* Fe$_6$CoAl (P4/mmm): r²SCAN absorptive part of the interband relative permittivity at 0.5 eV 66, absorptive part of the interband relative permittivity at 0.75 eV 40, absorptive part of the interband relative permittivity at 1 eV 37, absorptive part of the interband relative permittivity at 1.25 eV 28, absorptive part of the interband relative permittivity at 1.5 eV 26, absorptive part of the interband relative permittivity at 2 eV 18